Within r2SCAN+rVV10, a neutral Cd-site vacancy (V_Cd) in ordered CdSe0.5S0.5 [I-42d] (Cd-rich) is found to have an E_f of 3.88 eV.
Within r²SCAN, a neutral Fe-site vacancy (V_Fe) in Fe3Mn [P63/mmc] (site 6g at 0.5 0 0, Fe-rich) is found to have an E_f of 1.62 eV.